| crystal | symmetry | case | method | remark | result | experimental value |
|---|---|---|---|---|---|---|
| K2Li4LaAcAs4 | C2/m, No. 12 | - | r2SCAN meta-GGA | - | mean high-frequency relative permittivity 7.719; mean long-wavelength refractive index 2.778 | - |
| iodyl fluoride | Cc, No. 9 | +1% biaxial strain in the (010) plane | rVV10 | - | lowest ω_opt(Γ) (< 0 if imaginary) 83.72 cm^-1 | - |
| strontium hexafluorotitanate | R-3m, No. 166 | - | r2SCAN meta-GGA | - | calculated band gap 4.91 eV | - |
| MgCdZnO3 | P-3m1, No. 164 | -1% uniaxial strain along [0001] | r²SCAN+D4 | - | average volume per atom 10.5 A^3/atom | - |
| MgV2Br6 | C2/m, No. 12 | - | r²SCAN+D3(BJ) | not the ground state; without LO-TO splitting | highest optical phonon frequency at Γ 282 cm^-1 | - |
| Zr2FeZn | P4/mmm, No. 123 | - | r2SCAN meta-GGA | - | longitudinal sound velocity v_l (polycrystalline) 4.677 km/s; polycrystalline shear wave velocity 2.267 km/s; Debye temperature from elastic constants 291.6 K | - |
| FeGa | Pm-3m, No. 221 | - | DFT (PBEsol) | - | Debye temperature from elastic constants 468.5 K | - |
| Cs2Na2SeTe | P4mm, No. 99 | - | r²SCAN0 | - | average volume per atom 36.8 A^3/atom | - |
| ZnGa2STe2Se | P1 | +0.8% biaxial strain in the (100) plane | r2SCAN meta-GGA | - | ε(0) 10.8 | - |
| Ba2Ga4Te3Se5 | Pm, No. 6 | - | r²SCAN+D4 | - | average volume per atom 31.3 A^3/atom | - |
| rock-salt CaSe | Fm-3m | +1.5% uniaxial strain along [111] | DD-RSH-CAM | - | calculated minimum direct band gap 4.524 eV | unstrained CaSe (NaCl structure, Fm-3m): smallest direct gap = 4.9 eV (2 K, at X) |
| BaCaZnSb2 | Cmc21, No. 36 | - | r2SCAN meta-GGA | - | average volume per atom 31.7 A^3/atom | - |